First-principles data

Calculations on AcCuO6Se (No. 149) with GGA-PBEsol yield a c44 of 58.58 GPa, a Hill-averaged Poisson ratio of 0.332, a polycrystalline longitudinal elastic wave velocity v_l of 5.576 km/s, a transverse elastic wave velocity in the polycrystal of 2.796 km/s and a Debye temperature from elastic constants of 398.0 K. With MACE-MPA-0 (machine-learned potential), we obtain for Au2O8Pb5 (No. 139) (on the lattice of Ba5Au2O8) a lowest zone-centre optic mode frequency (negative when imaginary) of -58.48 cm-1. Calculations on Mg3Mn3Se4Te2 (No. 156) with r2SCAN meta-GGA (remark: not the ground state) yield a density ρ of 3.972 g/cm³, a mean nearest-neighbour distance of 2.588 Å, a unit cell dimension a of 4.300 Å, a unit-cell edge length c of 21.11 Å and an average distance from the Mn site to its 4 nearest neighbors of 2.641 Å. With HSE06 hybrid DFT, we obtain for Ca3F2N2Sr (No. 166) a calculated E_gap of 2.74 eV.